Task: estimate the EV93 result for ZnPb2S3 in #139.
Answer: average electron effective mass 0.25 m_e

Q: What does PBEsol+D3(BJ)-ATM give for WK4O5 in #79 (biaxial ε∥ = +1%, (110) plane)?
A: The average electron effective mass is 0.77 m_e.

Task: estimate the DFT-PBEsol result for AlNaSiSe4 in #82 (with the lattice vectors of AgAlSiSe4).
Answer: average electron effective mass 0.52 m_e

Q: What does DFT-PBEsol give for HgPb2S2Te in #119?
A: The average electron effective mass is 0.81 m_e.

Q: What does DFT-PBEsol give for K2SnAs2 in Ibam (-0.8% uniaxial strain along [010])?
A: The average electron effective mass is 0.16 m_e.

Task: estimate the DFT-PBEsol result for delafossite CuLaO2 in #166 (biaxial ε∥ = +1.6%, (10-10) plane).
Answer: average electron effective mass 0.78 m_e

Q: What does DFT (LDA) give for C2As2F12N2Te4 in #14 (under 3 GPa)?
A: The average electron effective mass is 1.10 m_e.

Task: estimate the r2SCAN+D3(BJ) result for CuScP2Se6 in #163.
Answer: average electron effective mass 1.28 m_e

Task: estimate the vdW-DF result for SiH8 in I-4m2 (at 1 GPa).
Answer: average electron effective mass 0.99 m_e

Q: What does hybrid DFT (HSE06) give for Tl4SiGeS10 in #1 (with the lattice vectors of In4SiGeS10)?
A: The average electron effective mass is 0.28 m_e.

Task: estimate the AK13 result for Zn2Cd3MgSe6 in #8 (biaxial ε∥ = -1.5%, (001) plane).
Answer: average electron effective mass 0.23 m_e

Task: estimate the HSE03 result for BiHgSrNa in #216 (biaxial ε∥ = -1.5%, (001) plane).
Answer: average electron effective mass 0.18 m_e